Simulation summary

crystal	system	functional	germanium–germanium separation along the bond to the leaving group [Å]	modulus of the imaginary frequency ω_i [cm⁻¹]
third transition state in the aqueous cleavage of the Ge-Ge bond of Ge(GeH3)(OH)F-GeH3 (a cluster model of germanium) by HF	3 further explicit waters, etchant at 1 mol/L, associative path; at this point: H transfer	B3LYP-D4/C-PCM	4.314	720